| Formula | Case | Theory | Remark | Result |
|---|---|---|---|---|
| a-As2Se3 | one CH4 molecule, at one cell's bottleneck, in a ring of 6 As and 5 Se atoms, centred 2.08 Å from the nearest atom of the undisturbed glass, closest contact H to As 2.60 Å | r²SCAN on r²SCAN+rVV10 geometries | not checked against measurements; a learned potential made the glass; one of the path's saddles is unconfirmed, so the barrier may be too low; a lower path may be missing | permeation barrier (highest point on the lowest-barrier path through the glass, relative to the free gas) 1.53 eV; percolation barrier for diffusion through the glass, measured from the deepest site 1.25 eV |
| amorphous LaAlO3 | one H2 molecule | r²SCAN+rVV10 | not checked against measurements; a learned potential made the glass; for the intact gas, which may also react with the glass; in some cells the gas reacts beyond the saddle, or a lower path may be missing | median permeation activation energy EP (5 cells, maximum along the most favorable pathway through the glass, measured from the free gas) 1.32 eV; permeation barrier including zero-point energy, from the gas phase to the top of the easiest path through the glass (median over 5 cells) 1.50 eV |
| glassy SiO_x at x = 1.75 (Si40O70 structural model) | one NH3 molecule, at one cell's bottleneck, in a ring of 7 Si and 6 O atoms, centred 2.39 Å from the nearest atom of the undisturbed glass, closest contact H to O 2.02 Å | rev-vdW-DF2 on r²SCAN+rVV10 geometries | not checked against measurements; the glass is a bond-switching model | permeation barrier (highest point on the lowest-barrier path through the glass, relative to the free gas) 0.38 eV; percolation barrier for diffusion through the glass, measured from the deepest site 1.08 eV |
| a-Ta3N5 | one Ar atom, at one cell's bottleneck, in a ring of 5 Ta and 5 N atoms, centred 1.78 Å from the nearest atom of the undisturbed glass, closest contact Ar to N 2.44 Å | rev-vdW-DF2 on r²SCAN+rVV10 geometries | not checked against measurements; a learned potential made the glass; bonds of the glass change; a lower path may be missing | permeation barrier (highest point on the lowest-barrier path through the glass, relative to the free gas) 5.54 eV |
| a-La2Si2O7 | one H2 molecule | r²SCAN+rVV10 | not checked against measurements; a learned potential made the glass; in some cells a lower path may be missing, or the barrier is only a lower bound for its path, or a structure isn't fully relaxed, or the top is approximate, as no saddle converged | median permeation activation energy EP (5 cells, maximum along the most favorable pathway through the glass, measured from the free gas) 0.97 eV; permeation barrier including zero-point energy, from the gas phase to the top of the easiest path through the glass (median over 5 cells) 1.13 eV; median percolation barrier for diffusion through 5 glass cells, each measured from its deepest site 1.09 eV; diffusion barrier including zero-point energy, from the lowest-energy site to the top of the easiest path through the glass (median over 5 cells) 1.12 eV |
| a-GeS2 | one HF molecule, at one cell's bottleneck, in a ring of 8 Ge and 8 S atoms, centred 2.41 Å from the nearest atom of the undisturbed glass, closest contact H to S 1.97 Å | rev-vdW-DF2 on r²SCAN+rVV10 geometries | not checked against measurements; a learned potential made the glass | permeation barrier (highest point on the lowest-barrier path through the glass, relative to the free gas) 0.01 eV; percolation barrier for diffusion through the glass, measured from the deepest site 0.43 eV |
| a-Y2Si2O7 | one H2 molecule, at one cell's bottleneck, in a ring of 3 Y, 3 Si and 6 O atoms, centred 1.97 Å from the nearest atom of the undisturbed glass, closest contact H to O 1.90 Å | rev-vdW-DF2 on r²SCAN+rVV10 geometries | not checked against measurements; a learned potential made the glass | permeation barrier (highest point on the lowest-barrier path through the glass, relative to the free gas) 0.95 eV; percolation barrier for diffusion through the glass, measured from the deepest site 1.02 eV |
| amorphous SiOₓ with x = 1.5 (modelled as Si44O66) | one N2 molecule, at one cell's bottleneck, in a ring of 8 Si and 6 O atoms, centred 2.07 Å from the nearest atom of the undisturbed glass, closest contact N to O 2.44 Å | rev-vdW-DF2 on r²SCAN+rVV10 geometries | not checked against measurements; the glass is a bond-switching model; the top is approximate, as no saddle converged | permeation barrier (highest point on the lowest-barrier path through the glass, relative to the free gas) 1.52 eV; percolation barrier for diffusion through the glass, measured from the deepest site 1.79 eV |